{"formula": "TiMo2PtS8 (titanium molybdenum platinum sulfide)", "sg": "P3m1", "case": "biaxial ε∥ = -1%, (0001) plane", "xc": "optB88-vdW", "density of states within about 0.4 eV of the Fermi energy [states/eV per atom]": 0.312}
{"formula": "δ-molybdenum mononitride", "sg": "P63mc", "case": "under uniaxial strain of -1.5% in the [0001] direction", "xc": "PBEsol", "density of states within about 0.4 eV of the Fermi energy [states/eV per atom]": 0.386, "strain energy Es [meV/atom]": 4.527, "uniaxial normal stress (compression negative) [GPa]": -9.813}
{"formula": "TaW2N3 (tantalum tungsten nitride)", "sg": "P-62c", "case": "biaxial ε∥ = -1.2%, (0001) plane", "xc": "r²SCAN", "density of states within about 0.4 eV of the Fermi energy [states/eV per atom]": 0.434}
{"formula": "W2MoReS8", "sg": "Pmm2", "case": "-0.75% biaxial strain in the (010) plane", "xc": "GFN1-xTB (tight binding)", "remark": "doubtful: it relaxed to a cell whose proportions differ from the given one's by over 8%", "density of states within about 0.4 eV of the Fermi energy [states/eV per atom]": 0.219, "strain energy Es [meV/atom]": 1.270, "mean in-plane stress (negative in compression) [GPa]": -1.446}
{"formula": "Ti3TaNb2C6 (titanium tantalum niobium carbide)", "sg": "P2/m", "xc": "LAK", "density of states within about 0.4 eV of the Fermi energy [states/eV per atom]": 0.272}
{"formula": "WMoAl10 intermetallic", "sg": "P312", "case": "biaxial ε∥ = +1%, (10-10) plane", "xc": "r²SCAN", "density of states within about 0.4 eV of the Fermi energy [states/eV per atom]": 0.183}
{"formula": "KC8", "sg": "Fddd", "xc": "RPBE", "remark": "doubtful", "density of states within about 0.4 eV of the Fermi energy [states/eV per atom]": 0.187}
{"formula": "RuCo3Si8 (ruthenium cobalt silicide)", "sg": "C2/m", "case": "under 4.5 GPa", "xc": "PBEsol", "density of states within about 0.4 eV of the Fermi energy [states/eV per atom]": 0.394}
{"formula": "TiNb2TaO8 (titanium niobium tantalum oxide)", "sg": "Pm", "case": "biaxial ε∥ = +1.6%, (010) plane", "xc": "r²SCAN", "density of states within about 0.4 eV of the Fermi energy [states/eV per atom]": 0.451, "strain energy Es [meV/atom]": 6.449, "mean in-plane stress (negative in compression) [GPa]": 5.920}
{"formula": "Ti2MgS4", "sg": "Fd-3m", "case": "at 9 GPa", "xc": "GFN1-xTB (tight binding)", "density of states within about 0.4 eV of the Fermi energy [states/eV per atom]": 1.391}
{"formula": "OsSe2", "sg": "Pa-3", "case": "-3.6% biaxial strain in the (001) plane, other dimensions held", "xc": "PBEsol", "density of states within about 0.4 eV of the Fermi energy [states/eV per atom]": 0.075, "mean in-plane stress (negative in compression) [GPa]": -20.32}
{"formula": "Ti3Mo3Al2C4 (titanium molybdenum aluminum carbide)", "sg": "P-3m1", "xc": "PBE", "remark": "doubtful: the average over energy may be far from the value at the Fermi level itself, and can even change the other way", "density of states within about 0.4 eV of the Fermi energy [states/eV per atom]": 0.452}
{"formula": "MnCo2NiAl4", "sg": "Pmmm", "case": "Pmmm order", "xc": "revPBE", "density of states within about 0.4 eV of the Fermi energy [states/eV per atom]": 0.500, "spin polarization near the Fermi level [%]": -27.40, "maximum spin magnetic moment on a single atom [μB]": 1.303}
{"formula": "Ta2Si4C5", "sg": "R-3m", "case": "under 3 GPa", "xc": "r²SCAN", "density of states within about 0.4 eV of the Fermi energy [states/eV per atom]": 0.165}
{"formula": "CoAuAg2", "sg": "Pmm2", "case": "no spin", "xc": "r²SCAN", "remark": "doubtful", "density of states within about 0.4 eV of the Fermi energy [states/eV per atom]": 1.122}
{"formula": "Sn2GeSiTe8", "sg": "Pmmm", "xc": "r²SCAN", "density of states within about 0.4 eV of the Fermi energy [states/eV per atom]": 0.678}
{"formula": "PbTiCSn", "sg": "P3m1", "case": "under 2 GPa", "xc": "PBEsol", "density of states within about 0.4 eV of the Fermi energy [states/eV per atom]": 0.580}
{"formula": "AlSb (aluminium antimonide)", "sg": "Immm", "xc": "WC", "density of states within about 0.4 eV of the Fermi energy [states/eV per atom]": 0.352, "energy difference ΔE vs. the rock salt (B1) structure [meV/atom]": 14.24}
{"formula": "Ni2PAs", "sg": "Amm2", "case": "under uniaxial strain of +1.5% in the [010] direction", "xc": "LDA", "density of states within about 0.4 eV of the Fermi energy [states/eV per atom]": 0.550}
{"formula": "HfTiTaN3 (hafnium titanium tantalum nitride)", "sg": "P-3m1", "case": "biaxial ε∥ = +1.5%, (0001) plane", "xc": "LDA", "density of states within about 0.4 eV of the Fermi energy [states/eV per atom]": 0.386, "mean in-plane stress (negative in compression) [GPa]": 6.871}
{"formula": "Zn6O4SeS", "sg": "P-3m1", "xc": "PBEsol", "density of states within about 0.4 eV of the Fermi energy [states/eV per atom]": 0.098}
{"formula": "Mo5B6", "sg": "Cmmm", "case": "+3% biaxial strain in the (010) plane", "xc": "r²SCAN", "density of states within about 0.4 eV of the Fermi energy [states/eV per atom]": 0.424, "strain energy Es [meV/atom]": 31.59, "mean in-plane stress (negative in compression) [GPa]": 16.16}
{"formula": "Cu4InAu3Sn4 intermetallic", "sg": "P4mm", "xc": "PBEsol", "density of states within about 0.4 eV of the Fermi energy [states/eV per atom]": 0.332}
{"formula": "NbWMo2S8 (niobium tungsten molybdenum sulfide)", "sg": "P3m1", "case": "under uniaxial strain of +0.75% in the [1-100] direction", "xc": "GFN1-xTB (tight binding)", "density of states within about 0.4 eV of the Fermi energy [states/eV per atom]": 0.237, "strain energy Es [meV/atom]": 0.456, "uniaxial normal stress (compression negative) [GPa]": 1.058}
{"formula": "Co2AuCu3Sn6 intermetallic", "sg": "P312", "case": "under uniaxial strain of +2.4% in the [11-20] direction", "xc": "PBEsol", "density of states within about 0.4 eV of the Fermi energy [states/eV per atom]": 0.527, "uniaxial normal stress (compression negative) [GPa]": 2.401}
{"formula": "Hf3NbS8", "sg": "P2/m", "case": "+1.5% uniaxial strain along [010]", "xc": "PBE+D3(BJ)", "remark": "doubtful", "density of states within about 0.4 eV of the Fermi energy [states/eV per atom]": 0.250}
{"formula": "AuCuSn2 intermetallic", "sg": "P3m1", "case": "under uniaxial strain of +1% in the [0001] direction", "xc": "r²SCAN+D3(BJ)", "density of states within about 0.4 eV of the Fermi energy [states/eV per atom]": 0.317}
{"formula": "W3TaS4Se4", "sg": "P3m1", "case": "biaxial ε∥ = +0.8%, (0001) plane", "xc": "PBE+D3(BJ)", "density of states within about 0.4 eV of the Fermi energy [states/eV per atom]": 0.193, "strain energy Es [meV/atom]": 1.774, "mean in-plane stress (negative in compression) [GPa]": 2.001}
{"formula": "HfW2TiO8 (hafnium tungsten titanium oxide)", "sg": "P2/m", "xc": "PW91", "density of states within about 0.4 eV of the Fermi energy [states/eV per atom]": 0.526}
{"formula": "PbSi5C5Sn", "sg": "P3m1", "xc": "LDA", "density of states within about 0.4 eV of the Fermi energy [states/eV per atom]": 0.135}
{"formula": "WMo2ReTe8 (tungsten molybdenum rhenium telluride)", "sg": "Pmm2", "xc": "LDA", "density of states within about 0.4 eV of the Fermi energy [states/eV per atom]": 0.236}
{"formula": "Mo2Cr2CN3", "sg": "P-3m1", "xc": "r²SCAN", "density of states within about 0.4 eV of the Fermi energy [states/eV per atom]": 0.482}